Simulation summary

Formula & Space group & Case & Functional & Remark & Conduction band minimum below the vacuum level [eV] & experiment \\
\hline
hexagonal germanium(IV) oxide(0001) slab & - & 5.8 Å film & r²SCAN+rVV10 & - & 6.23 & - \\
alpha-magnesium dihydride(001) slab & - & 15.0 Å film & HSE06@PBE & - & 1.72 & - \\
InBr$_3$ (indium tribromide) & C2/m & two-dimensional (2D) nanosheet, 1 layer & PBE+D3(BJ) & - & 4.34 & - \\
Al2InGa3Sb6 & P31m & (10-10) surface, 6.6 Å film & PW91 & - & 4.30 & - \\
MgZnTe2 & R3m & (11-20) surface, 4.4 Å film & HSE06@PBE & - & 2.77 & - \\
geikielite (MgTiO3) & R-3 & (0001) surface, 18.5 Å film & PBE & - & 2.28 & - \\
BiSbTe3 & Cm & sheet, 1 layer & PBE+D3(BJ) & doubtful & 3.82 & - \\
GeHfO3 & - & sheet & PBEsol & - & 2.94 & - \\
GaSb (gallium(III) antimonide) & - & (110)-cut slab, about 9 Å thick, with As for the outermost Sb & PBEsol & - & 4.16 & - \\
ZnTe (zinc telluride) & - & (110)-oriented surface, 10.9 Å film & HSE06@PBE & - & 3.30 & ZnTe (F-43m): electron affinity = 3.5 eV (approximate value) \\
Al$_2$InSb$_3$(11$\bar{2}$0) slab & P3m1 & 9.0 Å film & SCAN & - & 4.00 & - \\
ordered Mg$_{0.5}$Zn$_{0.5}$O(11$\bar{2}$0) slab & R$\bar{3}$m & 6.0 Å film & PBEsol & - & 3.85 & - \\
AlGa$_2$As$_3$(010) slab & Cm & 6.0 Å film & HSE06@PBE & - & 4.61 & - \\
Sb$_3$GaSe$_4$Te$_2$ & - & two-dimensional (2D) nanosheet & LDA & doubtful & 4.68 & - \\
SiS2 & - & (110) film, about 14 Å thick, with Te for the outermost S & PBE & - & 4.12 & - \\
K$_2$S (dipotassium monosulfide) & Fm$\bar{3}$m & (111)-oriented surface, 8.5 Å film & PBE & - & 1.20 & - \\